DFT results

| compound | system | functional | remark | smallest-magnitude principal value of the ⁶⁷Zn hyperfine tensor [MHz] | intermediate-magnitude principal value of the ⁶⁷Zn hyperfine tensor [MHz] | ⁶⁷Zn HFC tensor eigenvalue of greatest magnitude [MHz] |
|---|---|---|---|---|---|---|
| ZnO | complex of a F substitutional on O and a Cu substitutional on Zn, charge +1, spin 1/2, about Cs symmetry, nucleus: Zn with 4 O at 1.96 to 2.01 Å, 3.15 Å from the atom with the most spin, mean of 2 alike | HSE | the isotropic part lacks core polarization | -0.04 | 0.27 | 1.95 |